Calculated properties

[r2SCAN with spin–orbit coupling] Sn3SrCs4Se9 (R3): valence spin splitting = 23 meV, valence spin splitting coefficient α = 0.05 eV Å, conduction spin splitting = 0.00 meV, conduction spin splitting coefficient α = 0.08 eV Å
[r2SCAN] Ga3AgSc2 (P3m1): resistivity times mean free path along worst axis = 72.4 ×10⁻¹⁶ Ω m²
[r2SCAN] In2TiSc5 (Amm2): site moments (Ti) = 1.64 μB
[r2SCAN] GaZnRuNi (Pmmm): formation energy = -0.30 eV per atom
[r2SCAN] Ba2GaSn2 (Amm2): formation energy = -0.63 eV per atom
[r2SCAN+rVV10] BiY4S2 (Cmcm): wavelength (dip in reflectance) = 440 nm, reflectance (dip in reflectance) = 30 %
[r2SCAN] NbVNi (Amm2): reflectance (450 nm) = 61 %, reflectance (550 nm) = 60 %, reflectance (633 nm) = 62 %, reflectance (650 nm) = 62 %
[r2SCAN] LaYMn4Si4 (P4/mmm): volume = 17.7 Å³ per atom
[r2SCAN+U] IrCr2FeO8 (Cmmm): mean interband ε2 from 800 to 2500 nm = 12
[r2SCAN] La6Ga2Ge (Immm): mean Bader basin volume (La) = 30.3 Å³, mean Bader basin volume (Ga) = 29.4 Å³, mean Bader basin volume (Ge) = 39.6 Å³
[r2SCAN+rVV10 shifted to the HSE06 gap] PuAc2Na3Se6 (C2/m): onset of direct absorption at 1 per μm = 3.08 eV, computed onset above band gap = 0.53 eV, onset of direct absorption at 10 per μm = 4.18 eV, direct absorption at 589 nm = 0.00 per μm, efficiency of an ideal solar cell 0.5 μm thick by direct absorption = 2.1 %
[r2SCAN+rVV10] cubic potassium hexachlorotellurate: bulk modulus = 19 GPa